First-principles data

At the DFT-r2SCAN level, Ag₂AuPS₄ (space group Fmm2) shows a nearest-neighbour bond length d(P–S) of 2.01 Å, a nearest-neighbour bond length d(Au–S) of 2.32 Å and a nearest-neighbour bond length d(Ag–S) of 2.54 Å.
At the r²SCAN+U level, PbCdCoO4 (space group Imma) shows a nearest-neighbour bond length d(Co–O) of 2.13 Å, a nearest-neighbour bond length d(Pb–O) of 2.15 Å and a nearest-neighbour bond length d(Cd–O) of 2.19 Å.
According to DFT-r2SCAN, Ti₅NbZn₆ (space group Immm) has a nearest-neighbour bond length d(Ti–Zn) of 2.77 Å and a nearest-neighbour bond length d(Nb–Zn) of 2.79 Å.
According to DFT-r2SCAN, ZrFeNiAl (space group F4̄3m) has a nearest-neighbour bond length d(Fe–Al) of 2.64 Å, a nearest-neighbour bond length d(Zr–Fe) of 2.64 Å and a nearest-neighbour bond length d(Zr–Ni) of 2.64 Å.